Calculated properties

| Crystal | Space group | System | Functional | Remark | Result |
|---|---|---|---|---|---|
| GeSi3C3Sn | C2, no. 5 | substitutional boron on the carbon site (B_C) (site 4 of 4), sublattice concentration 1/12 | HSE06 | - | computed largest gap near E_F 0.673 eV; computed E_gap (HOMO-LUMO) 0.000 eV |
| Mn4GaAl | Cmmm | (100) surface, 3.9 Å film | HISS | - | net magnetization 2.56 Bohr magnetons per atom |
| Sc2MnAgC | P4/mmm | neutral Mn vacancy, 30-atom cell, from the pure elements | r2SCAN+rVV10 | not the ground state | E_form 2.63 eV |
| KLiBr2 | Cmcm, no. 63 | neutral bromine vacancy (V_Br) (4-fold site), 32-atom host supercell, chemical potentials taken from the elemental phases | PBEsol | - | E_form 4.20 eV |